First-principles data

## B2NSb in No. 187
PET-OMat-S (machine-learned potential) results
remark: doubtful: it includes the strain energy of another functional's geometry
formation energy: 1.6 eV/atom

## InB3N2P2 in No. 8
PBE+D3(BJ) results
formation energy: -0.1 eV/atom

## K2MgFeF6 in No. 65
PBE+U results
formation energy: -3.2 eV/atom

## CdPTe3 in No. 12
RPBE+D3 results
remark: doubtful: it includes the strain energy of another functional's geometry
formation energy: -0.1 eV/atom